Hf3Si2 in P4/mbm (-1% biaxial strain in the (001) plane) was studied in HSE12s+SOC, where its calculated band gap equals 0.00 eV. Within HSE06, ZrNbN2 in P4/mmm is found to have a calculated band gap of 0.00 eV. Within r2SCAN+rVV10, monoclinic Sn₃TiS₈ in P2/m is found to have a calculated band gap of 0.47 eV. BaSrMg4Ag6 in P6/mmm was studied in r2SCAN, where its calculated band gap equals 0.00 eV. tetragonal CuFr₅O₂Te in P4/mmm (-1% biaxial strain in the (110) plane) was studied in HISS, where its calculated band gap equals 1.94 eV. spinel zinc gallate in Fd3̄m was studied in DD-RSH-CAM, where its calculated band gap equals 5.77 eV. Within r2SCAN, Cd4SSe2Te in R3m (+1% biaxial strain in the (10-10) plane) is found to have a calculated band gap of 0.31 eV. Within AM05, tetragonal AgNa₂Cl₃ in I4/mmm is found to have a calculated band gap of 2.10 eV. Ta3Mo5 in Fmmm (on the lattice of W3Mo5) was studied in HSEsol, where its calculated band gap equals 0.00 eV. Within vdW-DF-cx, tetragonal MnHf₄ in I4/m is found to have a calculated band gap of 0.00 eV. rhombohedral Al₂Ga₂BAs₅ in R3m (+1% biaxial strain in the (10-10) plane) was studied in r2SCAN50, where its calculated band gap equals 3.01 eV. tetragonal Zn₂PdNiAs₂ in P4̄m2 (-1.5% uniaxial strain along [100]) was studied in HSE06, where its calculated band gap equals 0.00 eV.